First-principles data

We ran LDA + Kubo-Greenwood on PBEsol geometries on V randomly substituted for W in tungsten in Im-3m (c = 25.0/100 per lattice site, no phonons, direction-averaged) (remark: the extrapolation to zero broadening is over 20% unsure; spin-orbit coupling, which is left out, would probably raise it) and found that its residual resistivity is 3.3 μΩ cm and its residual resistivity per defect concentration is 0.13 μΩ cm per % of sites. We ran LDA + Kubo-Greenwood on PBEsol geometries on Ta randomly substituted for Al in nickel monoaluminide in Pm-3m (6.1 defects per 100 total sites or 12% of Al sites, initial moments parallel, no phonons, isotropic average, spin-up and spin-down conductivities summed) (remark: spin mixing could raise it) and found that its residual resistivity is 65.7 μΩ cm and its residual resistivity per defect concentration is 11 μΩ cm per % of sites.